DFT-PBEsol run on Ti₂RuAl (110) surface [P4/mmm, no. 123], slab thickness = 6.6 Å finished: mean distance to the nearest neighbour = 2.611 Å, distance between the film's outermost nuclei = 4.726 Å, shortest distance between two atoms = 2.528 Å
DFT-r2SCAN run on ScCu₂N₂Cl (112̄0) surface [P6̄m2, no. 187], slab thickness = 6.3 Å finished: mean distance to the nearest neighbour = 1.997 Å, distance between the film's outermost nuclei = 6.155 Å, shortest distance between two atoms = 1.889 Å
DFT-PBE run on Fe3Si [Fm-3m], (110) surface, 4.0 Å film finished: mean distance to the nearest neighbour = 2.414 Å, distance between the film's outermost nuclei = 2.351 Å, shortest distance between two atoms = 2.406 Å
DFT-PBEsol run on fcc elemental rhodium (311) surface, slab thickness = 12.5 Å finished: mean distance to the nearest neighbour = 2.623 Å, distance between the film's outermost nuclei = 11.15 Å, shortest distance between two atoms = 2.589 Å
DFT-PBE run on L12 MnNi₃ (111) surface, slab thickness = 6.2 Å finished: mean distance to the nearest neighbour = 2.493 Å, distance between the film's outermost nuclei = 4.225 Å, shortest distance between two atoms = 2.486 Å
DFT (LDA) run on hafnium(IV) oxide (100) surface [P4₂/nmc, no. 137], slab thickness = 3.5 Å finished: mean distance to the nearest neighbour = 1.965 Å, distance between the film's outermost nuclei = 1.863 Å, shortest distance between two atoms = 1.965 Å
DFT-PBEsol run on Pb₂SSe (112̄0) surface [R3̄m, no. 166], slab thickness = 8.5 Å finished: mean distance to the nearest neighbour = 2.756 Å, distance between the film's outermost nuclei = 6.311 Å, shortest distance between two atoms = 2.722 Å
DFT-PBEsol run on TiTaSi₄ (010) surface [Amm2, no. 38], slab thickness = 3.5 Å finished: mean distance to the nearest neighbour = 2.476 Å, distance between the film's outermost nuclei = 3.226 Å, shortest distance between two atoms = 2.376 Å
DFT-PBEsol run on RuIr (0001) surface [P3̄m1, no. 164], slab thickness = 8.6 Å finished: mean distance to the nearest neighbour = 2.615 Å, distance between the film's outermost nuclei = 6.312 Å, shortest distance between two atoms = 2.594 Å
DFT-PBEsol run on titanium monoaluminide (110) surface [Pmmm, no. 47], slab thickness = 7.1 Å finished: mean distance to the nearest neighbour = 2.752 Å, distance between the film's outermost nuclei = 4.794 Å, shortest distance between two atoms = 2.720 Å
DFT-PBEsol run on ScCuS₂ (112̄0) surface [P3m1, no. 156], slab thickness = 5.6 Å finished: mean distance to the nearest neighbour = 2.284 Å, distance between the film's outermost nuclei = 3.936 Å, shortest distance between two atoms = 2.188 Å
DFT-PBEsol run on MgZnO2 [P4/mmm], (110) surface, 8.5 Å film finished: mean distance to the nearest neighbour = 2.110 Å, distance between the film's outermost nuclei = 6.487 Å, shortest distance between two atoms = 2.094 Å
DFT-PBE run on Zintl phase NaIn (001) surface, slab thickness = 9.3 Å finished: mean distance to the nearest neighbour = 3.230 Å, distance between the film's outermost nuclei = 8.306 Å, shortest distance between two atoms = 3.146 Å
DFT-PBEsol run on tetragonal BaFe2As2 [I4/mmm], (101) surface, 7.5 Å film (remark: doubtful) finished: mean distance to the nearest neighbour = 2.456 Å, distance between the film's outermost nuclei = 5.556 Å, shortest distance between two atoms = 2.224 Å
DFT-PBEsol run on SnGeSb₂Te₅ (010) surface [Cm, no. 8], slab thickness = 12.2 Å finished: mean distance to the nearest neighbour = 2.840 Å, distance between the film's outermost nuclei = 10.00 Å, shortest distance between two atoms = 2.726 Å
rev-vdW-DF2 run on CdCl2-type cobaltous chloride, two-dimensional crystal, layer count 2 finished: mean distance to the nearest neighbour = 2.415 Å, height between the outermost atoms = 8.453 Å, mean spacing of the layers = 5.762 Å
DFT-PBEsol run on PdSe2 [Pa-3], (001) surface, 12.7 Å film finished: mean distance to the nearest neighbour = 2.459 Å, distance between the film's outermost nuclei = 10.83 Å, shortest distance between two atoms = 2.400 Å
DFT-PBEsol run on CoCuSn2 [P-3m1], (11-20) surface, 4.0 Å film finished: mean distance to the nearest neighbour = 2.492 Å, distance between the film's outermost nuclei = 2.820 Å, shortest distance between two atoms = 2.480 Å
DFT-PBE run on ilmenite nickel titanium trioxide (101̄1) surface [R3̄, no. 148], slab thickness = 8.4 Å finished: mean distance to the nearest neighbour = 1.868 Å, distance between the film's outermost nuclei = 7.790 Å, shortest distance between two atoms = 1.757 Å
DFT-PBE run on δ′-niobium(III) nitride (112̄0) surface [P6₃/mmc, no. 194], slab thickness = 9.0 Å finished: mean distance to the nearest neighbour = 2.121 Å, distance between the film's outermost nuclei = 7.420 Å, shortest distance between two atoms = 2.025 Å
DFT-PBE run on KNdO₂ (112̄0) surface [R3̄m, no. 166], slab thickness = 3.6 Å finished: mean distance to the nearest neighbour = 2.266 Å, distance between the film's outermost nuclei = 2.001 Å, shortest distance between two atoms = 2.150 Å
DFT-PBEsol run on copper, (001) slab, t ≈ 7 Å, outermost Cu atoms replaced with Ru finished: mean distance to the nearest neighbour = 2.531 Å, height between the outermost atoms = 5.681 Å, distance from a replaced site to the nearest atom of the rest of the film = 2.631 Å
DFT-PBEsol run on lanthanum yttriate (112̄0) surface [P3̄m1, no. 164], slab thickness = 3.8 Å finished: mean distance to the nearest neighbour = 2.162 Å, distance between the film's outermost nuclei = 2.088 Å, shortest distance between two atoms = 2.090 Å
DFT-PBEsol run on nickel monosilicide (010) surface [Pmmn, no. 59], slab thickness = 8.1 Å finished: mean distance to the nearest neighbour = 2.303 Å, distance between the film's outermost nuclei = 6.474 Å, shortest distance between two atoms = 2.258 Å